First-principles data

[PBE] orthorhombic In2AlYN4 (Cmmm): electron effective mass = 0.10 m0
[PBE] BaCaF2Cl2 (Imma): electron effective mass = 0.46 m0
[r2SCAN+D4] monoclinic Cu7InO4 (C2/m), neutral vacancy on the oxygen sublattice (3-fold site), 24-atom cell (remark: doubtful: the k-points may have missed a band edge, or a crossing of bands): calculated largest E_g near the Fermi energy = 0.372 eV, calculated electronic gap between occupied and empty levels = 0.372 eV
[r2SCAN] orthorhombic SnHf2GeO8 (Immm): B_0 = 223 GPa